DFT results

surface-hydroxylated m-HfO2(001) (7.6 OH_br/nm²), N atom (in C9H24HfN3; bonded to 2 C and Hf, and to Hf of the surface) of the adsorbed product of the step O-H* + Hf(NEtMe)4 → O-Hf(NEtMe)3* + HNEtMe, coverage 0.95 per nm² by r2SCAN+rVV10 (remark: the product may have lower forms) => minimum N–C bond length 1.47 Å, d_max(N–C) 1.49 Å, N-Hf bond distance 2.19 Å, N(adsorbate)-Hf(surface) bond distance 2.44 Å, perpendicular height above the outermost heavy atom of the adsorbate-free substrate 1.3 Å